First-principles data

initially bare amorphous-phase InGaZnO4 with 12.0 × 10¹⁴ S atoms/cm² incorporated in place of O, surface unit cell of 1.16 nm² / r2SCAN+rVV10 (remark: a rebuilt layer, which a real surface needn't reach; one patch of a glass that a learned potential made; the slab may be too thin) / mean Bader charge of lifted surface Zn bonded to 3 S from the added atoms, before modification 1.28 e / mean Bader charge on the modified surface, lifted Zn bonded to 3 added S 0.92 e
a rearranged form of amorphous HfO2 with F, after adsorbing 0.8 HF per nm², 1.20 nm² cell / r2SCAN+rVV10 (remark: one patch of a glass that a learned potential made) / mean QTAIM (Bader) atomic charge in the starting surface, surface O subsequently bonded to 1 added H -1.28 e / mean Bader charge of surface O bonded to 1 added H, after modification -1.28 e / initial mean bond distance to back-bonded Hf neighbors, intact bonds, for surface O that takes up 1 added H 1.942 Å / mean d(O–Hf) of intact back bonds, post-modification, surface O with 1 added H 2.163 Å
initially clean amorphous Al2O3 after adsorption of 9.9 HCl/nm², surface unit cell of 1.11 nm² / r2SCAN+rVV10 (remark: a rebuilt layer, which a real surface needn't reach; one patch of a glass that a learned potential made) / mean Bader charge of lifted surface O bonded to 1 H from the added atoms, before modification -1.74 e / mean Bader charge on the modified surface, lifted O bonded to 1 added H -1.52 e / average pre-modification O–Al bond distance over the unbroken backbonds of lifted surface O coordinated to 1 added H 1.869 Å / final mean length of the O–Al back bonds that survive modification, for surface O lifted and bonded to 1 added H 1.820 Å